{"formula": "tetragonal BaNi2P2", "sg": "No. 139", "case": "+1% biaxial strain parallel to (001)", "xc": "PBE", "perpendicular strain ε⊥ along the (001) normal [%]": -1.084}